Simulation summary

## NiAlS2 (I2_12_12_1)
r2SCAN results
B0: 91 GPa

## yttrium zirconate (P-1)
r2SCAN results
B0: 173 GPa

## Hf4W7Tc3Zn2 (P4/mmm)
r2SCAN results
B0: 210 GPa

## Ti3Si4 (Cmcm)
r2SCAN results
B0: 142 GPa

## NiOs2O6 (P4_2/mnm)
r2SCAN results
B0: 231 GPa

## MnFeIr (Cmcm)
r2SCAN results
B0: 179 GPa

## Mn4C (Pm-3m)
r2SCAN results
B0: 103 GPa

## Li10Fe6V(PO4)8 (P1)
r²SCAN+U results
B0: 91 GPa

## NbAl12 (Im-3)
r2SCAN results
B0: 82 GPa

## Ba3CaSi2O8 (P-3m1)
r2SCAN results
B0: 91 GPa

## Ni2Pt3 (C2/m)
r2SCAN results
B0: 236 GPa

## Sr3Ni8B8 (P-1)
r2SCAN results
B0: 107 GPa